Computed values

r²SCAN predicts that substitutional Sb on the Si site in quartz (SiO<sub>2</sub>) in P3<sub>2</sub>21, #154 (defect charge of +1) has an O Bader charge averaged over 4 atoms located 1.9 Å from the center of the defect of -1.36 e, a Si Bader charge averaged over 4 atoms located 3.2 Å from the center of the defect of 3.23 e, a Bader charge on a single O atom at 3.4 Å from the defect centre of -1.61 e, an O Bader charge averaged over 5 atoms located 3.5 Å from the center of the defect of -1.62 e and a Bader charge on a single O atom at 4.0 Å from the defect centre of -1.61 e.
r2SCAN on HSE06 geometries gives an oxygen divacancy (v<sub>O</sub>–v<sub>O</sub>) in monoclinic ordered Hf<sub>0.5</sub>Zr<sub>0.5</sub>O<sub>2</sub> in Pc, #7 (polar orthorhombic phase, Hf and Zr in alternate (001) planes, charge -1, spin 1/2, on the O site with 2 Hf and 2 Zr at a mean 2.19 Å and the O site with 2 Hf and 2 Zr at a mean 2.19 Å, about C1 symmetry, nucleus: Zr with 5 O at 2.12 to 2.28 Å, with the most spin) (remark: hardly checked against measurements for such a metal; this charge is never the stable one; the orbital term is left out, and may be large; the isotropic part lacks core polarization; in a test radical the isotropic part was over 25% off the all-electron value) a ⁹¹Zr dipolar hyperfine term T (A∥ = a<sub>iso</sub> + 2T) of 8.91 MHz.
RPBE on r2SCAN geometries predicts that an Re atom occupying an Ta site in amorphous TaN (average over sites) (remark: not checked against measurements; a learned potential made the glass; other atoms move most in some hops; some hops differ from the host atom's; sites were chosen for an easy hop of the host's atom) has an excess activation energy of vacancy-mediated hopping over Ta's own (hop barrier difference less vacancy binding) of -0.38 eV.
r²SCAN gives a substitutional B dopant in hexagonal Ru in P6<sub>3</sub>/mmc, #194 an Ω<sub>rel</sub> (supercell size: 216 sites) of -3.3 Å^3, a minimum interatomic distance between the defect atom and Ru of 2.20 Å, a displacement of the B defect atom from its site center of 0.64 Å and a net atomic charge of the B defect atom from Bader analysis of -0.16 e.